1. Ti₂SnO₆ (P-31m): a search for hops corrected in HSE06 (with a learned potential, which alone relaxed some or all structures) (remark: here with no correction for the supercell's size) lowest barrier to long-range interstitial Cu migration with the HSE06 hybrid functional 0.941 eV